First-principles data

DFT (PBEsol) gives the band of the antisymmetric Si-H stretch of SiH3 bonded to Si (2 modes per cell) at the reacting site after the step SiH4(g) → SiH3* + H* (at two neighbouring top atoms (bare Si and bare Si)) on Si(111) surface with all other sites capped by H (1.2 nm² cell) (remark: the product may have lower forms) an intensity-weighted centroid of the harmonic frequencies of 2149 1/cm.